First-principles data

CsPdSn₄ (space group I4/mcm) / r2SCAN / magnetization M 0.00 μ_B/atom
K₂IrH₅ (space group Fmm2) / r2SCAN / ρ_calc 3.35 g/cm³ / energy of cohesion 2.84 eV/atom
LiYb₂ZnSn₂ (space group P-6m2) / r2SCAN / E_f -0.60 eV/atom
LiYRh₄B₄ (space group F222) / r2SCAN / ρ_calc 6.61 g/cm³ / E_hull (compound itself excluded from the hull) 46 meV/atom / energy of cohesion 5.83 eV/atom / density of states at the Fermi level 0.18 per eV per atom